DFT results

When the reaction Si3H8(g) → SiH(SiH3)2* + H* (dissociative adsorption) at two neighbouring rebonded atoms at a step's foot (bare Si and bare Si) on 2×1-reconstructed Si(001) with rebonded SB steps, otherwise H-terminated (4.73 nm² cell) is calculated with HSE06-D3(BJ)//r²SCAN+rVV10 (remark: not checked against measurements), the reactant adsorption energy (negative if bound) is -0.87 eV and the energy change on going from the separated reactants to the product is -3.05 eV.
We ran ωB97M-V//r²SCAN+rVV10 with a CCSD(T) cluster correction on the reaction O-H* + SiMe3(NC4H8) → O-SiMe2(NC4H8)* + CH4 (first ligand exchange) on α-cristobalite SiO2(101) with 4.9 single Si-OH groups per nm² (1.63 nm² cell) (remark: not checked against measurements) and found that its reactant adsorption energy (negative if bound) is -1.02 eV, its reaction energy ΔE, separated reactants → separated products is -1.90 eV, its E(adsorbed products) − E(separated reactants), before desorption is -2.08 eV and its energy required to desorb the gaseous product is 0.18 eV.
When the reaction SiH3CH3(g) → SiH2CH3* + H* (dissociative adsorption) at the two atoms of one dimer (bare Ge and bare Ge) on clean Ge(001)-(2×1) (2.56 nm² cell) is calculated with rev-vdW-DF2//r²SCAN+rVV10 (remark: not checked against measurements), the reactant adsorption energy (negative if bound) is -0.38 eV and the energy change on going from the separated reactants to the product is -1.23 eV.
We ran rev-vdW-DF2//r²SCAN+rVV10 on the ligand transfer Cl* + HCOOH → HCOO* + HCl, which hands HCOO to a top Hf atom (originally bonded to 4 O and 3 Cl) on chlorinated m-HfO2(-111) with 9.2 Cl/nm² (1.31 nm² cell) (remark: not checked against measurements; includes the strain of a crowded layer) and found that its reactant adsorption energy before reaction (negative means binding) is -0.39 eV.
We ran HSE06-D3(BJ)//r²SCAN+rVV10 with a CCSD(T) cluster correction on the etch step (*N)2(*NH)Ge(NH2) + HF(g) → (*N)2(*NH)GeF + NH3(g) (HF replacing NH2; Ge in place of the reacting Si atom) on (0001) surface of β-Si3N4 terminated by NH2 (6.0 nm⁻²) and NH (6.0 nm⁻²) (1.50 nm² cell) (remark: not checked against measurements) and found that its E_ads of the reactant (negative if bound) is -0.63 eV, its overall reaction energy (isolated reactants to isolated products) is -0.52 eV, its reaction energy ΔEr (free reactants to adsorbed products, desorption excluded) is -0.84 eV and its E_des of the gaseous product is 0.32 eV.
When the etch step (*Si)2Ge(OH)2 + H2O(g) → (*Si)Ge(OH)3 + *SiH (H2O breaking the Ge-Si back bond; once the site has reacted with 1 H2O) on H/Si0.5Ge0.5(100)-(2×1) at a coverage of one H on each dimer atom (at the Ge that starts bonded to O at 1.79, O at 1.80, Si at 2.40 and Si at 2.41 Å, whose 2.41 Å bond breaks, 1.22 nm² cell) is calculated with HSE06-D3(BJ)//r²SCAN+rVV10 (remark: not checked against measurements; one random arrangement of the alloy), the E_ads of the reactant (negative if bound) is -0.48 eV and the E_rxn (product minus isolated reactants) is 0.10 eV.